Compound	System	Theory	Remark	Stable charge with the Fermi level at the VBM of Si [e]	Stable charge with the Fermi level at the CBM of Si [e]
Si vacancy with added 2 H near the interface of HfO2/SiO2 on Si(001)	at a depth of 3.0 Å in Si, measured from interface 1 between its upper (001) face and SiO$_2$	r2SCAN meta-GGA	one site in one model; shallow levels aren't counted	0.00	-1